Calculated properties

Crystal	System	Functional	Remark	Desorption energy of the etch product [eV]
fluorinated wurtzite ZnO (10-10) surface with an F coverage of 11.9 nm⁻²	reaction Zn(acac)* + F* → Zn vacancy + ZnF(acac)(g) at a top Zn atom (originally bonded to 4 F and 1 O), cell area 1.34 nm²	RPBE//r²SCAN+rVV10	not checked against measurements; the surface is metastable, as it has a lower form	0.34
β-Ga₂O₃(010) slab with a fluorinated surface holding 11.6 F per nm²	reaction Ga(OiPr)3* → Ga vacancy + Ga(OiPr)3(g) at a top Ga atom (originally bonded to 3 F and 2 O), cell area 1.37 nm²	HSE06-D3(BJ)//r²SCAN+rVV10	not checked against measurements; a state may be metastable; the surface is metastable, as it has a lower form	5.13
(0001) surface of fluorinated α-Al₂O₃, 15.3 F atoms/nm²	reaction Al(CH3CN)2* + 3 F* → Al vacancy + AlF3(CH3CN)2(g) at a top Al atom (originally bonded to 3 O and 3 F), cell area 1.37 nm²	ωB97M-V//r²SCAN+rVV10	not checked against measurements; a state may be metastable	3.01
CuCl₂(001)	reaction Cu(en)* + 2 Cl* → Cu vacancy + CuCl2(en)(g) (en = ethylenediamine) at a top Cu atom (originally bonded to 4 Cl), cell area 1.67 nm²	rev-vdW-DF2//r²SCAN+rVV10	not checked against measurements; a lower magnetic state may exist; its electronic state is in doubt	2.67
clean m-HfO₂(-111)	reaction Hf(SCH3)4* + 4 H* (on O) → Hf vacancy holding 4 H + Hf(SCH3)4(g) at a top Hf atom (originally bonded to 6 O), cell area 1.31 nm²	ωB97M-V//r²SCAN+rVV10	not checked against measurements; a state may be metastable; the last uptake includes an O atom's return to its site	5.33
alpha-AlF₃ (01-12) slab with one surplus AlF₃ formula unit on the surface	reaction Al(CO)* + 3 F* → AlF3(CO)(g) at the added Al atom (originally bonded to 5 F), cell area 1.92 nm²	rev-vdW-DF2//r²SCAN+rVV10	not checked against measurements; a state may be metastable	2.22
amorphous HfF₄ (a-HfF₄)	reaction HfCl3* + F* → Hf vacancy + HfFCl3(g) at a top Hf atom (originally bonded to 6 F), cell area 1.39 nm²	rev-vdW-DF2//r²SCAN+rVV10	not checked against measurements; a state may be metastable; one site of one small amorphous model	1.97
(100) face of ZnCl₂ in the δ phase	reaction Zn(THF)* + 2 Cl* → Zn vacancy + ZnCl2(THF)(g) at a top Zn atom (originally bonded to 4 Cl), cell area 1.82 nm²	ωB97M-V//r²SCAN+rVV10	not checked against measurements	2.45
ScF3(100) at its fivefold site	reaction Sc(Me2amd)2* + F* → Sc vacancy + ScF(Me2amd)2(g) (Me2amd = N,N'-dimethylacetamidinate) at a top Sc atom (originally bonded to 5 F), 1.62 nm² cell	rev-vdW-DF2//r²SCAN+rVV10	not checked against measurements; a state may be metastable; crowded by its periodic images; the vacancy's form may be peculiar to r2SCAN+rVV10	4.12
GaF₃(01-12) surface at its five-coordinated site	reaction Ga(OCH3)2* + F* → Ga vacancy + GaF(OCH3)2(g) at a top Ga atom (originally bonded to 5 F), cell area 2.01 nm²	HSE06-D3(BJ)//r²SCAN+rVV10	not checked against measurements; a state may be metastable	4.66
(101) facet of anatase TiO₂, fluorinated with 10.3 F per nm²	reaction TiCl* + 3 F* → Ti vacancy + TiF3Cl(g) at a top Ti atom (originally bonded to 4 O and 2 F), cell area 1.16 nm²	r²SCAN+rVV10	not checked against measurements	3.61
YF₃(010)	reaction YH* + 2 F* → Y vacancy + YHF2(g) at a top Y atom (originally bonded to 8 F), cell area 1.66 nm²	r²SCAN+rVV10	not checked against measurements	6.47
MgF2(110)	reaction Mg(py)* + 2 F* → Mg vacancy + MgF2(py)(g) (py = pyridine) at a top Mg atom (originally bonded to 5 F), 1.58 nm² cell	HSE06-D3(BJ)//r²SCAN+rVV10	not checked against measurements	6.01
CoCl₂(10-14)	reaction CoH* + Cl* → Co vacancy + CoHCl(g) at a top Co atom (originally bonded to 5 Cl), cell area 1.49 nm²	ωB97M-V//r²SCAN+rVV10	not checked against measurements; a structure isn't fully relaxed; another spin state is close in energy	2.84
LaF3(0001)	reaction La(CH3COO)* + 2 F* → La vacancy + LaF2(CH3COO)(g) at a top La atom (originally bonded to 9 F), 1.33 nm² cell	HSE06-D3(BJ)//r²SCAN+rVV10	not checked against measurements	5.75
β-ZrF4(100) with one added ZrF4 unit	reaction Zr(hfac)2* + 2 F* → ZrF2(hfac)2(g) at the added Zr atom (originally bonded to 6 F), 1.54 nm² cell	rev-vdW-DF2//r²SCAN+rVV10	not checked against measurements	1.70